With r²SCAN+rVV10, we obtain for a Ta atom (bonded to 5 Cl) of gaseous tantalum pentachloride (TaCl5) (gas phase, single molecule) a shortest Ta–Cl bond length of 2.27 Å and a longest Ta–Cl bond of 2.32 Å.
With r²SCAN+rVV10, we obtain for a Ta atom (in Cl4Ta; bonded to 4 Cl, and to 2 Ru of the surface) of the adsorbed product of the step TaCl5 → TaCl4* + Cl* on bare Ru(0001) (coverage 0.99 per nm²) (remark: the product may have lower forms) a shortest Ta–Cl bond length of 2.30 Å, a longest Ta–Cl bond of 2.45 Å, a shortest Ta–Ru_surf bond distance of 2.38 Å, a max. Ta-Ru bond length (adsorbate-substrate) of 2.95 Å and a perpendicular height above the outermost heavy atom of the adsorbate-free substrate of 2.2 Å.
Calculations on a Ta atom (bonded to 5 Cl, and to N of the surface) of intact adsorbed TaCl5 on β-Si3N4(0001) with 6.0 NH2 and 6.0 NH per nm² (coverage 0.67 per nm²) with r²SCAN+rVV10 (remark: a bond of the surface opens) yield a shortest Ta–Cl bond length of 2.35 Å, a longest Ta–Cl bond of 2.45 Å, an adsorbate–surface Ta–N bond length of 2.01 Å and a perpendicular height above the outermost heavy atom of the adsorbate-free substrate of 2.1 Å.